First-principles data

compound	space group	functional	result
Cs4 F10 Zn3	No. 64	DFT-r2SCAN	hole effective mass along c 23 m_e; effective mass of holes in the a direction 41 m_e
C16H16Cl2O2Sn	No. 9	r2SCAN+rVV10	m*h (20° off [10−1]) 8.2 m_e; hole mass along the b-axis 28 m_e; m*h (14° off [101]) 37 m_e
C10H16BrCuN4Se2	No. 15	r2SCAN+rVV10	hole mass along the b-axis 2.2 m_e
Al1 Cu4 In3 Se8	No. 1	DFT-r2SCAN	m*h (25° off [1−10]) 0.83 m_e; effective hole mass along a direction 13° from the a axis 0.93 m_e; m*h (12° off [1−1−1]) 0.98 m_e
C8H10ClN3O2	No. 2	r2SCAN+rVV10	effective hole mass along a direction 9° from the a axis 15 m_e; effective mass of holes at 11° to the ac-plane normal 35 m_e
Tutton salt K2Cu(SO4)2·6H2O	-	DFT-r2SCAN	hole mass along the b-axis 26 m_e; hole effective mass along c 42 m_e
Co1 F6 Li2 Na1	No. 1	r2SCAN+U	hole effective mass at 22° from the normal to the bc plane 12 m_e; m*h (10° off [01−1]) 32 m_e
MnPuCl5	C2/c	r2SCAN+U+rVV10	effective mass of holes in the [101] direction 9.5 m_e
InCmS3	Pmc21	DFT-r2SCAN	hole effective mass along c 1.4 m_e; hole mass along the b-axis 2.3 m_e; effective mass of holes in the a direction 2.4 m_e
Pd1 Rb2 S4 W1	No. 70	r2SCAN+rVV10	hole effective mass along c 1.5 m_e; effective mass of holes in the a direction 1.5 m_e; hole mass along the b-axis 3.6 m_e
CsFeI4	P21/c	r2SCAN+U+rVV10	hole effective mass along c 0.91 m_e; mh* (⊥ bc plane) 15 m_e; hole mass along the b-axis 23 m_e
Al1 In1 O3	No. 62	DFT-r2SCAN	hole effective mass along c 2.7 m_e; hole mass along the b-axis 3.5 m_e; effective mass of holes in the a direction 3.8 m_e
C13H14Cl2CoN2	Imm2	r2SCAN+rVV10	hole mass along the b-axis 1.0 m_e; hole effective mass along c 1.3 m_e
Cs1 O11 U1 V3	No. 14	r2SCAN+rVV10	hole effective mass along c 1.6 m_e; hole mass along the b-axis 1.8 m_e
Ba3 N6 Si2 Sr2	No. 15	DFT-r2SCAN	effective hole mass along a direction 22° from the a axis 0.93 m_e; m*h (8° off [101]) 2.6 m_e; hole mass along the b-axis 5.9 m_e
La1 O8 Pu1 Y2	No. 65	DFT-r2SCAN	effective mass of holes in the a direction 0.36 m_e; hole effective mass along c 7.6 m_e